Calculated properties

## amorphous SiO2 with 4.1 Si-CH3 per nm², C atom (in C4F5; bonded to 2 F and C, and to C of the surface) of reacted hexafluorobutadiene (split into C5H3F5 (with CH3 from the slab, with no bond to the surface) and F (on Si)), coverage 0.69 per nm²
PBEsol ΔSCF on r2SCAN+rVV10 geometries results
remark: its lab check passed, but had no case like this; one small patch, and a learned potential made the glass; other products may be lower
C 1s core-electron binding energy (CEBE) from the adsorbate-free substrate's vacuum level on a scale anchored to one measured line: 295.56 eV